Relaxed structures from a DFT study of these cases:
- a Ga vacancy with added 3 H near the interface of amorphous Al2O3 on β-Ga2O3(-201)
- a Ga vacancy near the interface of amorphous Al2O3 on β-Ga2O3(-201)

They can include metastable forms and reference structures, such as a clean host or a free molecule. Learned potentials proposed many of the starting structures, and made any amorphous part.

A periodic cell (Al48Ga59H3O162), relaxed in r2SCAN:
272
Lattice="10.5862 0 0 0.3246 10.5813 0 0 0 25.3893" pbc="T T T"
Al 0.458 9.944 0.019
Ga 5.972 8.687 0.12
Ga 3.679 6.667 0.21
Ga 9.879 2.265 0.337
Ga 7.828 0.151 0.412
Ga 1.693 4.242 0.437
O 3.379 4.866 0.828
O 5.448 6.949 0.789
O 7.606 9.085 1.035
O 0.985 2.68 1.086
O 0.401 5.522 1.076
O 4.765 9.955 1.105
O 9.593 0.476 1.174
O 3.882 1.915 1.237
O 6.207 4.033 1.16
O 8.399 6.144 1.167
O 6.654 1.444 1.264
O 2.615 7.693 1.294
O 10.49 8.495 1.308
O 1.85 10.433 1.312
O 8.818 3.395 1.408
Ga 6.46 5.888 2.017
Ga 4.346 3.771 2.085
Ga 2.08 1.605 2.224
Ga 1.041 7.19 2.244
Ga 8.7 8.03 2.176
Ga 3.218 9.283 2.161
Ga 5.071 0.803 2.413
Ga 7.277 2.906 2.477
Ga 9.392 4.955 2.478
Ga 10.844 10.119 2.62
O 4.939 5.322 3.138
O 7.132 7.362 3.142
O 2.773 3.211 3.16
O 3.319 0.388 3.297
O 5.509 2.541 3.328
O 9.914 6.723 3.275
O 7.676 4.645 3.356
O 2.071 6.04 3.449
O 4.288 8.198 3.427
O 1.486 8.836 3.409
O 9.262 9.454 3.448
O 0.633 1.08 3.485
O 6.462 10.264 3.496
O 8.331 1.774 3.595
O 10.53 3.932 3.568
Ga 3.782 6.509 3.959
Ga 6.003 8.54 3.983
Ga 7.799 0.109 4.145
Ga 10.015 2.269 4.145
Ga 1.669 4.353 4.062
Ga 9.788 6.894 5.149
Ga 3.201 0.54 5.154
Ga 5.386 2.677 5.187
Ga 7.58 4.781 5.204
Ga 1.373 8.992 5.24
O 4.907 0.983 5.693
O 7.086 3.097 5.749
O 9.287 5.216 5.726
O 0.883 7.317 5.799
O 3.061 9.447 5.755
O 2.062 1.743 5.937
O 4.227 3.875 5.928
O 1.51 4.493 5.928
O 6.414 5.977 5.912
O 3.636 6.655 5.896
O 8.616 8.069 5.921
O 5.886 8.715 5.863
O 7.687 0.275 5.985
O 9.872 2.409 5.994
O 10.782 10.195 5.968
Ga 4.882 5.393 6.942
Ga 1.91 6.184 6.93
Ga 7.079 7.491 6.946
Ga 4.184 8.39 6.859
Ga 0.495 1.174 6.972
Ga 8.114 2.042 7.022
Ga 2.691 3.25 6.97
Ga 10.291 4.152 7.005
Ga 9.215 9.609 6.974
Ga 6.276 10.516 6.963
O 5.29 7.118 7.933
O 4.721 9.931 7.9
O 9.317 0.78 8.008
O 6.558 1.458 8.001
O 0.926 2.925 7.999
O 8.743 3.578 8.02
O 3.123 5.058 7.984
O 0.369 5.682 7.987
O 7.451 9.23 7.978
O 2.572 7.914 8.146
O 1.551 0.12 8.164
O 3.743 2.204 8.184
O 5.912 4.322 8.195
O 8.106 6.41 8.184
O 10.25 8.511 8.161
Ga 3.256 0.513 8.747
Ga 5.419 2.652 8.797
Ga 7.589 4.763 8.819
Ga 9.787 6.846 8.809
Ga 1.224 9.142 8.836
H 3.124 7.966 9.007
Ga 5.252 7.198 9.829
Ga 9.18 0.899 9.889
Ga 0.77 3.023 9.884
Ga 3.042 5.069 9.862
Ga 7.341 9.359 9.863
O 4.003 8.407 10.291
O 0.295 1.336 10.42
O 2.493 3.426 10.397
O 4.71 5.544 10.415
O 6.92 7.645 10.391
O 9.026 9.794 10.419
O 3.119 0.616 10.589
O 7.998 2.096 10.631
O 5.286 2.764 10.644
O 1.776 6.247 10.552
O 1.147 9.143 10.627
O 6.132 10.524 10.607
O 10.211 4.237 10.654
O 7.47 4.881 10.672
O 9.663 6.964 10.655
H 2.125 7.132 10.764
Ga 4.508 9.797 11.498
Ga 1.356 0.166 11.648
Ga 6.424 1.479 11.647
Ga 3.523 2.352 11.679
Ga 8.649 3.632 11.662
Ga 5.704 4.491 11.719
Ga 7.894 6.619 11.724
Ga 10.137 8.699 11.698
Ga 0.215 5.791 11.77
O 1.96 1.78 12.619
O 4.1 3.965 12.64
O 8.491 8.176 12.645
O 4.751 1.238 12.726
O 6.92 3.3 12.745
O 6.3 6.053 12.693
O 2.946 9.663 12.666
O 10.701 10.249 12.698
O 7.491 0.44 12.838
O 9.68 2.555 12.843
O 1.276 4.642 12.845
O 9.075 5.38 12.793
O 0.538 7.425 12.837
H 2.821 7.507 12.84
O 5.642 8.873 12.768
O 3.476 6.787 12.908
Ga 9.195 0.87 13.354
Ga 0.796 2.953 13.381
Ga 7.32 9.345 13.382
Ga 2.926 5.085 13.472
Ga 5.182 7.262 13.475
Al 2.801 9.75 14.402
Al 4.669 1.212 14.507
Al 6.877 3.373 14.538
Al 9.127 5.471 14.617
Al 0.526 7.617 14.601
O 4.463 10.152 14.95
O 6.294 1.758 15.022
O 8.53 3.853 15.104
O 10.762 5.942 15.149
O 2.161 8.226 15.111
O 1.299 0.232 15.158
O 9.071 0.972 15.195
O 0.73 2.9 15.217
O 5.656 4.529 15.213
O 7.24 9.48 15.235
O 2.876 5.05 15.274
O 8.001 6.664 15.319
O 5.316 7.364 15.312
O 3.521 2.308 15.355
O 9.977 8.741 15.412
Al 6.424 6.068 15.936
Al 1.856 1.707 16.007
Al 7.303 0.655 16.108
Al 4.061 3.889 16.105
Al 9.637 2.709 16.222
Al 5.554 9.058 16.157
Al 10.497 10.341 16.168
Al 8.453 8.288 16.425
Al 1.345 5.147 16.455
Al 2.341 8.304 16.92
O 5.651 0.113 17.081
O 0.103 1.356 17.128
O 7.976 2.219 17.109
O 10.476 4.152 17.196
O 8.713 10.175 17.228
O 1.511 6.782 17.338
O 6.736 8.061 17.328
O 3.943 9.04 17.251
O 2.644 4.169 17.435
O 6.923 5.235 17.403
O 2.604 1.03 17.549
O 1.039 9.435 17.451
O 5.087 3.505 17.67
O 9.306 7.183 17.704
Al 4.091 0.132 17.918
Al 6.968 3.393 18.101
Al 1.079 0.408 18.28
Al 8.204 5.938 18.366
Al 3.806 4.111 18.726
Al 0.331 7.428 18.678
Al 7.786 0.551 18.796
Al 10.209 4.098 18.924
O 8.457 4.251 18.997
Al 6.62 8.273 19.102
O 6.609 1.914 19.185
O 10.704 5.743 19.551
O 2.091 7.895 19.64
O 4.354 0.439 19.671
O 4.172 5.558 19.663
O 7.471 6.806 19.72
O 4.917 8.338 19.711
O 7.535 9.637 19.695
O 9.132 0.687 19.883
O 0.455 2.869 19.868
O 10.291 8.582 19.92
O 1.159 0.165 19.954
O 3.481 2.938 20.009
Al 3.602 7.171 20.11
Al 5.2 2.06 20.285
Al 1.932 3.066 20.823
Al 1.221 9.098 20.85
Al 4.402 9.708 20.796
Al 10.519 1.272 20.891
Al 9.044 9.608 20.85
O 5.808 3.718 20.979
Al 5.027 5.298 21.34
Al 0.325 5.824 21.297
Al 7.982 6.497 21.39
O 1.66 4.659 21.672
O 9.239 5.242 21.838
O 4.083 6.861 21.801
O 2.905 9.425 21.773
O 8.636 8.035 21.922
O 10.591 10.241 21.918
O 5.382 1.475 21.987
O 1.571 1.819 21.957
O 0.896 7.325 22.006
O 6.406 6.238 22.079
O 5.532 9.316 22.09
O 9.491 2.211 22.236
O 8.135 10.55 22.318
Al 6.152 0.068 22.745
Al 5.605 3.139 22.765
O 4.29 4.415 22.777
Al 5.479 7.639 22.824
Al 8.89 3.739 22.893
Al 9.256 0.646 23.205
Al 2.645 4.761 23.169
O 7.193 3.708 23.495
Al 3.1 9.408 23.558
Al 1.738 1.718 23.677
Al 0.973 7.37 23.736
Al 8.621 8.293 23.668
O 6.913 7.963 23.994
O 3.053 0.529 24.107
O 2.063 3.405 24.153
O 2.185 6.129 24.222
O 9.86 7.043 24.243
O 4.262 8.152 24.194
O 1.523 8.95 24.267
O 0.236 1.029 24.359
O 5.271 2.425 24.415
O 9.757 4.145 24.41
O 9.409 9.729 24.401
O 6.198 10.501 24.505
O 8.258 1.676 24.678
Al 4.489 0.976 25.142
Al 6.822 2.887 25.146
Al 9.585 5.657 25.297

A periodic cell (Al48Ga59H3O162), relaxed in r2SCAN:
272
Lattice="10.5862 0 0 0.3246 10.5813 0 0 0 25.3893" pbc="T T T"
Al 0.453 9.939 0.026
Ga 5.964 8.683 0.124
Ga 3.672 6.662 0.216
Ga 9.872 2.259 0.343
Ga 7.821 0.146 0.415
Ga 1.683 4.239 0.443
O 3.372 4.86 0.823
O 5.441 6.944 0.786
O 7.598 9.079 1.037
O 0.976 2.675 1.087
O 0.39 5.519 1.073
O 4.758 9.955 1.103
O 9.584 0.472 1.177
O 3.875 1.914 1.238
O 6.199 4.022 1.16
O 8.38 6.136 1.162
O 6.646 1.435 1.265
O 2.603 7.696 1.283
O 10.48 8.495 1.307
O 1.842 10.434 1.311
O 8.806 3.388 1.407
Ga 6.451 5.885 2.02
Ga 4.336 3.764 2.085
Ga 2.072 1.605 2.229
Ga 1.032 7.189 2.242
Ga 8.685 8.026 2.183
Ga 3.207 9.28 2.164
Ga 5.064 0.794 2.418
Ga 7.266 2.898 2.48
Ga 9.377 4.948 2.476
Ga 10.835 10.117 2.624
O 4.933 5.312 3.128
O 2.759 3.213 3.161
O 7.116 7.361 3.154
O 3.311 0.389 3.297
O 5.501 2.528 3.332
O 9.888 6.719 3.258
O 7.662 4.637 3.356
O 2.066 6.033 3.424
O 4.283 8.192 3.413
O 1.483 8.837 3.401
O 0.623 1.079 3.488
O 9.255 9.449 3.455
O 6.452 10.257 3.508
O 8.322 1.767 3.601
O 10.518 3.93 3.568
Ga 3.776 6.502 3.949
Ga 5.983 8.536 4.012
Ga 1.656 4.36 4.069
Ga 7.79 0.102 4.156
Ga 10.006 2.267 4.151
Ga 9.747 6.891 5.13
Ga 3.187 0.532 5.154
Ga 5.378 2.652 5.19
Ga 7.56 4.77 5.204
Ga 1.367 8.972 5.239
O 4.891 0.965 5.712
O 9.262 5.214 5.724
O 0.844 7.293 5.731
O 3.055 9.441 5.741
O 7.072 3.087 5.757
O 2.054 1.735 5.949
O 4.219 3.85 5.922
O 1.49 4.497 5.932
O 6.406 5.969 5.927
O 3.657 6.618 5.858
O 8.593 8.068 5.933
O 5.857 8.714 5.893
O 7.679 0.267 5.997
O 9.866 2.401 5.999
O 10.782 10.181 5.98
Ga 4.853 5.386 6.913
Ga 1.89 6.252 6.948
Ga 7.05 7.498 6.946
Ga 4.085 8.365 6.932
Ga 0.496 1.157 6.982
Ga 8.104 2.033 7.025
Ga 2.674 3.26 6.963
Ga 10.287 4.152 6.989
Ga 9.215 9.6 6.983
Ga 6.251 10.489 6.973
O 5.274 7.124 7.948
O 9.315 0.783 8.012
O 6.542 1.452 8.006
O 0.915 2.916 8.005
O 8.728 3.581 8.014
O 3.111 5.033 7.96
O 0.339 5.675 7.984
O 2.516 7.795 7.972
O 7.449 9.237 7.999
O 4.705 9.908 7.952
O 1.552 0.094 8.185
O 3.725 2.212 8.198
O 5.881 4.338 8.213
O 8.07 6.427 8.208
O 10.243 8.518 8.187
Ga 1.335 9.013 8.733
Ga 3.248 0.523 8.756
Ga 5.406 2.655 8.79
Ga 7.573 4.763 8.804
Ga 9.765 6.847 8.793
Ga 3.015 5.111 9.812
Ga 5.229 7.217 9.798
Ga 9.222 0.891 9.881
Ga 0.779 3.03 9.878
Ga 7.37 9.379 9.876
O 0.336 1.327 10.421
O 2.49 3.474 10.403
O 4.654 5.612 10.444
O 6.87 7.689 10.419
O 9.073 9.787 10.427
O 4.155 8.562 10.488
O 5.881 0.001 10.64
O 3.151 0.661 10.608
O 8.052 2.108 10.627
O 1.725 6.219 10.562
H 1.805 7.191 10.577
H 3.194 8.455 10.591
O 1.309 9.03 10.576
O 5.3 2.788 10.653
O 10.214 4.229 10.663
O 7.46 4.894 10.671
O 9.658 6.967 10.653
Ga 1.409 0.179 11.622
Ga 6.505 1.534 11.651
Ga 3.525 2.409 11.657
Ga 8.67 3.644 11.665
Ga 5.709 4.521 11.703
Ga 7.893 6.639 11.711
Ga 10.181 8.682 11.669
Ga 4.648 10.049 11.71
Ga 0.209 5.775 11.779
O 1.991 1.804 12.622
O 8.527 8.177 12.642
O 10.752 10.242 12.643
O 4.761 1.206 12.728
O 6.931 3.297 12.739
O 4.129 3.97 12.655
O 6.304 6.072 12.692
O 2.982 9.706 12.686
O 7.542 0.454 12.85
O 9.709 2.559 12.847
O 9.077 5.384 12.792
O 0.559 7.427 12.836
O 5.706 8.918 12.835
O 1.295 4.654 12.857
O 3.494 6.807 12.911
H 2.806 7.497 12.869
Ga 9.256 0.864 13.349
Ga 0.822 2.965 13.391
Ga 7.398 9.355 13.416
Ga 2.948 5.101 13.472
Ga 5.2 7.295 13.477
Al 2.797 9.766 14.421
Al 4.676 1.218 14.532
Al 6.89 3.378 14.539
Al 9.132 5.483 14.616
Al 0.53 7.626 14.604
O 6.303 1.762 15.014
O 4.463 10.161 14.962
O 8.542 3.862 15.094
O 10.766 5.952 15.147
O 2.162 8.239 15.116
O 1.297 0.255 15.16
O 9.095 0.973 15.19
O 0.744 2.922 15.226
O 5.669 4.533 15.211
O 2.89 5.065 15.275
O 8.007 6.676 15.317
O 5.325 7.374 15.317
O 7.266 9.491 15.259
O 3.528 2.319 15.358
O 9.982 8.754 15.413
Al 6.432 6.074 15.935
Al 1.859 1.723 16.022
Al 7.317 0.669 16.116
Al 4.069 3.901 16.108
Al 9.646 2.724 16.222
Al 5.564 9.063 16.168
Al 10.504 10.353 16.181
Al 8.46 8.299 16.438
Al 1.349 5.151 16.455
Al 2.343 8.31 16.931
O 5.653 0.125 17.078
O 0.112 1.373 17.135
O 7.979 2.24 17.087
O 10.476 4.164 17.199
O 8.725 10.193 17.241
O 1.512 6.787 17.338
O 6.743 8.071 17.337
O 3.947 9.045 17.255
O 2.646 4.168 17.431
O 6.933 5.242 17.401
O 1.048 9.451 17.451
O 2.611 1.037 17.554
O 5.092 3.515 17.669
O 9.311 7.187 17.708
Al 4.096 0.136 17.923
Al 6.974 3.398 18.1
Al 1.084 0.42 18.29
Al 8.211 5.939 18.371
Al 3.805 4.109 18.728
Al 0.335 7.424 18.69
Al 7.787 0.541 18.814
Al 10.212 4.097 18.929
O 8.46 4.25 18.997
Al 6.62 8.268 19.113
O 6.615 1.912 19.177
O 10.704 5.742 19.556
O 2.091 7.894 19.638
O 4.361 0.438 19.673
O 4.169 5.557 19.663
O 7.475 6.803 19.724
O 4.915 8.336 19.713
O 7.536 9.632 19.704
O 9.135 0.686 19.891
O 0.46 2.866 19.867
O 10.292 8.582 19.923
O 1.162 0.165 19.96
O 3.481 2.934 20.006
Al 3.6 7.17 20.115
Al 5.206 2.06 20.286
Al 1.934 3.063 20.828
Al 4.403 9.707 20.801
Al 10.521 1.27 20.902
Al 1.221 9.096 20.857
Al 9.047 9.604 20.863
O 5.807 3.715 20.976
Al 5.025 5.295 21.343
Al 0.323 5.82 21.305
Al 7.981 6.494 21.397
O 1.66 4.656 21.675
O 9.237 5.237 21.839
O 4.082 6.858 21.803
O 2.906 9.422 21.775
O 8.636 8.032 21.927
O 10.592 10.237 21.923
O 5.386 1.471 21.984
O 1.569 1.817 21.961
O 0.894 7.323 22.007
O 6.403 6.236 22.08
O 5.536 9.312 22.089
O 9.49 2.208 22.238
O 8.135 10.549 22.319
Al 6.152 0.065 22.749
Al 5.602 3.133 22.768
O 4.285 4.407 22.773
Al 5.476 7.637 22.829
Al 8.886 3.734 22.897
Al 9.253 0.644 23.213
Al 2.643 4.756 23.175
O 7.188 3.703 23.495
Al 3.095 9.406 23.563
Al 1.733 1.715 23.684
Al 0.969 7.368 23.739
Al 8.617 8.289 23.676
O 6.91 7.959 23.997
O 3.049 0.527 24.108
O 2.056 3.403 24.156
O 2.183 6.129 24.22
O 9.856 7.038 24.243
O 4.259 8.153 24.192
O 1.517 8.949 24.266
O 0.23 1.025 24.361
O 5.267 2.417 24.414
O 9.749 4.142 24.411
O 9.404 9.726 24.404
O 6.195 10.496 24.506
O 8.252 1.671 24.678
Al 4.484 0.97 25.148
Al 6.816 2.882 25.15
Al 9.574 5.654 25.298

A periodic cell (Al48Ga59H3O162), relaxed in r2SCAN:
272
Lattice="10.5862 0 0 0.3246 10.5813 0 0 0 25.3893" pbc="T T T"
Al 0.459 9.932 0.023
Ga 5.97 8.679 0.121
Ga 3.678 6.658 0.211
Ga 9.879 2.252 0.342
Ga 7.828 0.141 0.413
Ga 1.69 4.234 0.44
O 3.379 4.856 0.819
O 5.448 6.939 0.781
O 7.604 9.074 1.033
O 0.984 2.67 1.084
O 0.397 5.514 1.069
O 4.764 9.95 1.099
O 9.591 0.466 1.175
O 3.882 1.91 1.235
O 6.208 4.019 1.157
O 8.389 6.132 1.158
O 6.654 1.431 1.261
O 2.61 7.69 1.28
O 10.489 8.488 1.304
O 1.849 10.427 1.308
O 8.816 3.383 1.404
Ga 6.459 5.881 2.015
Ga 4.343 3.76 2.082
Ga 2.081 1.599 2.226
Ga 1.042 7.184 2.241
Ga 8.693 8.02 2.178
Ga 3.215 9.274 2.16
Ga 5.073 0.789 2.413
Ga 7.276 2.894 2.477
Ga 9.389 4.942 2.47
Ga 10.846 10.109 2.623
O 4.943 5.307 3.125
O 7.125 7.355 3.149
O 2.767 3.209 3.158
O 3.321 0.382 3.291
O 5.511 2.523 3.326
O 9.899 6.712 3.255
O 7.677 4.632 3.356
O 2.076 6.028 3.423
O 4.292 8.185 3.407
O 1.491 8.829 3.402
O 9.263 9.441 3.45
O 0.633 1.073 3.482
O 6.461 10.25 3.502
O 8.332 1.761 3.595
O 10.527 3.926 3.567
Ga 3.787 6.496 3.949
Ga 5.992 8.53 4.008
Ga 7.8 0.095 4.149
Ga 10.016 2.26 4.147
Ga 1.665 4.355 4.067
Ga 3.204 0.519 5.148
Ga 9.762 6.885 5.125
Ga 5.394 2.646 5.183
Ga 7.582 4.763 5.204
Ga 1.384 8.96 5.243
O 4.907 0.959 5.702
O 7.088 3.08 5.75
O 9.283 5.211 5.734
O 0.858 7.281 5.736
O 3.075 9.429 5.736
O 2.069 1.722 5.94
O 4.236 3.845 5.914
O 1.503 4.492 5.932
O 6.429 5.962 5.93
O 3.674 6.609 5.859
O 8.613 8.059 5.936
O 5.869 8.705 5.888
O 7.693 0.258 5.989
O 9.881 2.393 5.994
O 10.795 10.173 5.968
Ga 2.695 3.245 6.95
Ga 4.875 5.378 6.911
Ga 7.066 7.493 6.946
Ga 4.099 8.36 6.94
Ga 0.516 1.135 6.977
Ga 8.121 2.027 7.011
Ga 10.309 4.144 6.99
Ga 1.911 6.247 6.952
Ga 9.237 9.593 6.981
Ga 6.264 10.483 6.96
O 9.328 0.777 7.996
O 6.562 1.44 8.002
O 0.934 2.899 7.987
O 8.747 3.573 8.013
O 3.128 5.017 7.952
O 0.378 5.66 8.022
O 5.292 7.114 7.951
O 2.53 7.79 7.968
O 7.455 9.226 7.985
O 4.725 9.903 7.951
O 1.568 0.072 8.187
O 3.747 2.198 8.185
O 5.905 4.324 8.206
O 8.096 6.424 8.215
O 10.271 8.52 8.193
Ga 3.26 0.514 8.762
Ga 5.426 2.642 8.791
Ga 7.592 4.758 8.806
Ga 9.79 6.854 8.784
Ga 1.368 8.988 8.786
Ga 3.045 5.057 9.794
Ga 5.234 7.2 9.805
Ga 9.202 0.904 9.856
Ga 0.794 3.001 9.851
Ga 7.321 9.381 9.85
O 0.305 1.337 10.416
O 2.498 3.431 10.381
O 4.682 5.579 10.426
O 6.884 7.679 10.415
O 9.017 9.809 10.391
O 4.12 8.539 10.461
O 3.141 0.659 10.609
O 8.03 2.104 10.619
O 10.215 4.208 10.616
O 1.224 9.133 10.607
O 6.163 10.571 10.625
O 5.304 2.78 10.651
O 7.487 4.899 10.675
O 1.905 6.252 10.688
O 9.748 6.977 10.663
H 3.195 8.312 10.651
H 2.513 6.577 11.407
Ga 1.379 0.203 11.63
Ga 6.48 1.514 11.645
Ga 10.131 8.763 11.585
Ga 3.521 2.393 11.667
Ga 8.654 3.63 11.65
Ga 5.697 4.519 11.73
Ga 0.234 5.696 11.67
Ga 7.883 6.633 11.735
Ga 4.61 10.023 11.714
O 1.964 1.823 12.613
O 8.57 8.174 12.635
O 10.706 10.261 12.646
O 4.751 1.192 12.727
O 6.934 3.297 12.736
O 4.116 3.942 12.659
O 6.301 6.076 12.7
H 1.616 7.717 12.723
O 2.95 9.742 12.694
O 7.516 0.431 12.838
O 9.695 2.574 12.841
O 9.126 5.42 12.772
O 5.687 8.884 12.814
O 1.283 4.683 12.865
O 3.394 6.808 12.87
O 0.67 7.531 12.911
Ga 9.219 0.881 13.35
Ga 0.812 2.991 13.39
Ga 5.058 7.265 13.427
Ga 7.375 9.32 13.403
Ga 2.971 5.146 13.474
Al 2.797 9.749 14.429
Al 4.669 1.209 14.529
Al 6.882 3.375 14.535
Al 9.126 5.488 14.601
Al 0.552 7.629 14.756
O 6.297 1.758 15.002
O 4.461 10.152 14.961
O 8.537 3.87 15.075
O 1.288 0.246 15.161
O 9.083 0.981 15.191
O 0.733 2.92 15.225
O 5.653 4.521 15.198
O 10.754 5.949 15.15
O 2.173 8.248 15.18
O 7.266 9.484 15.249
O 2.866 5.035 15.282
O 8.002 6.68 15.302
O 5.313 7.375 15.287
O 3.522 2.306 15.36
O 9.97 8.76 15.443
Al 6.414 6.073 15.891
Al 1.853 1.717 16.012
Al 7.304 0.673 16.114
Al 4.058 3.892 16.103
Al 9.635 2.73 16.216
Al 5.553 9.053 16.151
Al 10.498 10.367 16.189
Al 8.434 8.308 16.44
Al 1.35 5.131 16.461
Al 2.352 8.32 16.993
O 5.651 0.132 17.063
O 0.103 1.379 17.136
O 7.967 2.258 17.068
O 10.466 4.165 17.196
O 8.711 10.206 17.244
O 1.483 6.791 17.326
O 6.733 8.082 17.334
O 3.958 9.052 17.274
O 2.634 4.164 17.447
O 6.915 5.25 17.372
O 1.04 9.462 17.465
O 2.607 1.041 17.552
O 5.084 3.512 17.666
O 9.293 7.191 17.704
Al 4.099 0.147 17.916
Al 6.963 3.403 18.084
Al 1.08 0.434 18.293
Al 8.184 5.943 18.351
Al 3.803 4.109 18.731
Al 0.311 7.419 18.685
Al 7.78 0.538 18.818
Al 10.197 4.101 18.926
O 8.443 4.259 18.984
Al 6.612 8.27 19.11
O 6.614 1.914 19.169
O 10.698 5.743 19.554
O 2.099 7.902 19.612
O 4.364 0.44 19.669
O 4.167 5.557 19.664
O 7.463 6.802 19.716
O 4.914 8.334 19.719
O 7.531 9.63 19.707
O 9.131 0.684 19.892
O 0.449 2.87 19.866
O 10.291 8.581 19.92
O 1.16 0.172 19.961
O 3.48 2.933 20.009
Al 3.599 7.171 20.119
Al 5.208 2.061 20.283
Al 1.929 3.062 20.823
Al 1.222 9.1 20.848
Al 4.405 9.709 20.797
Al 10.516 1.271 20.903
Al 9.045 9.601 20.863
O 5.808 3.715 20.974
Al 5.023 5.293 21.342
Al 0.321 5.817 21.302
Al 7.978 6.49 21.387
O 1.658 4.655 21.671
O 9.234 5.233 21.833
O 4.079 6.854 21.805
O 2.905 9.419 21.767
O 8.637 8.026 21.92
O 10.591 10.234 21.921
O 5.391 1.47 21.981
O 1.565 1.818 21.959
O 0.901 7.321 21.996
O 6.402 6.234 22.076
O 5.532 9.312 22.089
O 9.487 2.204 22.237
O 8.136 10.542 22.32
Al 6.153 0.063 22.748
Al 5.604 3.131 22.766
O 4.286 4.405 22.772
Al 5.477 7.636 22.826
Al 8.887 3.732 22.895
Al 9.255 0.64 23.213
Al 2.643 4.754 23.171
O 7.19 3.7 23.493
Al 3.099 9.403 23.556
Al 1.736 1.713 23.68
Al 0.974 7.365 23.73
Al 8.621 8.285 23.669
O 6.913 7.957 23.991
O 3.053 0.524 24.102
O 2.059 3.4 24.153
O 2.186 6.126 24.215
O 9.861 7.035 24.235
O 4.262 8.15 24.19
O 1.522 8.946 24.26
O 0.234 1.021 24.358
O 5.27 2.413 24.412
O 9.754 4.141 24.405
O 9.409 9.72 24.402
O 6.199 10.493 24.504
O 8.258 1.666 24.675
Al 4.487 0.966 25.145
Al 6.82 2.876 25.147
Al 9.582 5.652 25.293
